First-principles data

r2SCAN meta-GGA run on monoclinic Ni3Sb2Te2 (space group Cm) finished: atomic volume = 19.8 Å³/atom
a search for surface states (r2SCAN) run on monoclinic Mg5ZnO6 (space group C2/m) (remark: may differ on a face or cut of like energy) finished: calculated extent of unoccupied surface states into the band gap = 0.76 eV, calculated in-gap extent of occupied surface states above the bulk VBM = 0.12 eV, calculated total in-gap energy width of surface states = 0.89 eV